Computed values

HSE06 gives Sr2HfSe4 (I4/mmm) a calculated energy gap of 0.88 eV.
PBEsol predicts that WRuN (P2/m) has a lowest zone-centre optic mode frequency (negative when imaginary) of 75.13 1/cm.
HISS gives Fe₂HgY₃ (P4/mmm, no. 123) (remark: not the ground state; doubtful; without LO-TO splitting) a highest phonon wavenumber at q = 0 (without LO–TO splitting) of 184 1/cm.
PET-OMat-S (machine-learned potential) gives BNbO4 (I-4) an isotropic shear modulus μ (Hill approximation) of 34.59 GPa, a VRH Young's modulus of 92.46 GPa, an elastic tensor component C11 of 146.1 GPa, an elastic tensor component C12 of 54.28 GPa, an elastic tensor component C13 of 79.24 GPa and an elastic tensor component C33 of 130.6 GPa.
vdW-DF-cx gives Fe2RhAu (C2/m) an average DOS within approximately ±0.4 eV of the Fermi level of 0.853 states/eV per atom, a degree of spin polarisation around EF of -43.07 % and a maximum atom-resolved spin moment of 2.925 μB.
PBEsol gives ordered AuAlSe₀.₅S₁.₅ (P1, no. 1) an average volume per atom of 19.1 Å3/atom.
MACE-MPA-0 (machine-learned potential) predicts that CCrTa (P3m1, no. 156) has an average volume per atom of 11.9 Å3/atom.
PET-OMAD-S (machine-learned potential) predicts that ordered Cd₀.₂₅Hg₀.₂₅Zn₀.₅Se (P4̄2m, no. 111) has an elastic tensor component C44 of 29.15 GPa, a ν (Hill average) of 0.333, a polycrystalline longitudinal elastic wave velocity vl of 3.661 km s⁻¹, a transverse elastic wave velocity in the polycrystal of 1.832 km s⁻¹ and a ΘD (elastic) of 208.5 K.
r²SCAN+rVV10 predicts that BaCd₂O₃ (Immm, no. 71) has a ΔEf of -1.75 eV/atom.
SCAN predicts that I₃Mg₃P (Pm, no. 6) (remark: doubtful) has a harmonic mean of the directional hole effective masses of 0.693 m_e.
PBEsol gives Al₃CuIrNi (P4mm, no. 99) a bulk modulus B of 179 GPa.
r²SCAN-L predicts that N₅TaW₄ (P6̄m2, no. 187) has an average volume per atom of 10.5 Å3/atom.
TM gives chalcopyrite As₂MgSi a ΔEf of -0.30 eV/atom.
r2SCAN predicts that Ti2ZrS3Se3 (P3m1) (at 2 GPa) has an average DOS within approximately ±0.2 eV of the Fermi level of 0.172 states/eV per atom.
GFN1-xTB (tight binding) gives ordered In₀.₅Ga₀.₂₅Al₀.₂₅P₀.₅As₀.₅ (Cm, no. 8) a highest Gamma-point phonon wavenumber of the calculated cell of 416.4 1/cm.
r²SCANh predicts that Al2AsSb (P-4m2) (+1.2% biaxial strain in the (001) plane) has a calculated energy gap of 1.50 eV.